Substitutional C on the N site (site 2 of 4) in Ga₇N₄P₃ (Cm, #8) (on 1 of 12 sublattice sites) was studied in DFT-HSE06 (remark: doubtful: the cell isn't fully relaxed), where its calculated gap between filled and empty levels equals 0.000 eV.
Within HSE06+D3(BJ), substitutional Nb on the Zr site in Se₄SnZr (Pmn2₁, #31) (on 1 of 4 sublattice sites) is found to have a calculated gap between filled and empty levels of 0.000 eV.
Within DFT-r2SCAN, ordered Ga₀.₈Al₀.₂As₀.₆Sb₀.₄ (Cm, #8) is found to have a calculated gap between filled and empty levels of 0.000 eV.
Substitutional Te on the Cl site (site 1 of 2) in Cl₆KNa₂Y (R3, #146) (on 1 of 18 sublattice sites) was studied in GW (G₀W₀@r2SCAN), where its calculated gap between filled and empty levels equals 3.062 eV.
A neutral P-on-In antisite defect in ordered In₀.₂₅Ga₀.₇₅P₀.₇₅As₀.₂₅ (Pm, #6) (supercell size: 32 atoms) was studied in GW (G₀W₀@HSE06), where its calculated gap between filled and empty levels equals 0.973 eV.
Within PBEsol+D3, Ge substituting for Te in HgTe (P3221) (16.7% Ge) is found to have a calculated gap between filled and empty levels of 0.000 eV.
Within DFT-HSE06, a neutral S-on-Te antisite defect in ordered Mo₀.₅W₀.₅STe (P6̄m2, #187) (supercell size: 24 atoms) is found to have a calculated gap between filled and empty levels of 0.143 eV.
Within DFT-PBEsol, Cd substituting for Hg in HgZn3S3Te (Cm) (1 in 4) is found to have a calculated gap between filled and empty levels of 0.000 eV.
Within r2SCAN+D3(BJ), substitutional Br on the As site in cadmium diarsenide (CdAs₂) (I4₁22, #98) (on 1 of 16 sublattice sites) is found to have a calculated gap between filled and empty levels of 0.000 eV.
triclinic niobium trisulfide was studied in vdW-DF3-opt1, where its calculated gap between filled and empty levels equals 0.113 eV.
Au substituting for Ge in HfGeO4 (I41/a) (1 in 4) was studied in rev-vdW-DF2, where its calculated gap between filled and empty levels equals 0.464 eV.
Within TASK, a neutral Ge-on-Be antisite defect in AcBeGeH (P3m1, #156) (supercell size: 36 atoms) is found to have a calculated gap between filled and empty levels of 0.020 eV.
Substitutional Nb on the Ti site in S₅Se₃Sn₃Ti (Pm, #6) (on 1 of 4 sublattice sites) was studied in HSE06+D3(BJ), where its calculated gap between filled and empty levels equals 0.000 eV.
Substitutional Si on the Ga site (site 5 of 5) in As₄Ga₅InSb₂ (P3m1, #156) (on 1 of 15 sublattice sites) was studied in DFT-r2SCAN, where its calculated gap between filled and empty levels equals 0.000 eV.
Within SCAN+rVV10, CuSnSb (F-43m) is found to have a calculated gap between filled and empty levels of 0.000 eV.
Within r2SCAN0, substitutional Sn on the Zn site in stannite-type Cu₂SiTe₄Zn (on 1 of 4 sublattice sites) is found to have a calculated gap between filled and empty levels of 0.000 eV.